Computed values

crystal  system  functional  remark  E_FS − E(DB⁰) − E(NH₃, gas) [eV]
dangling bond of N3≡Ga• type near the GaN(0001)/HfO₂ interface  0.7 Å into the GaN from interface 1, the Ga face, (0001), of GaN against HfO2, total charge 0, reaction: Ga• + NH3 → Ga-NH2 + H  HISS  one path at one site in one model; the released atom ends up bonded, not free; an end point may not be fully relaxed; may include a change elsewhere in the stack; the products have a lower arrangement; the end differs between HSE06 and r2SCAN; not checked against measurements  -0.11
near-interface Si dangling bond with three Si back-bonds at SiO₂/Si(001) in model 3  0.8 Å into the Si from interface 2, total charge 0, reaction: Si• + NH3 → Si-NH2 + H  DFT (r2SCAN)  one path at one site in one model; the bonds that change differ from those named; the released atom ends up bonded, not free; the products have a lower arrangement; not checked against measurements  0.41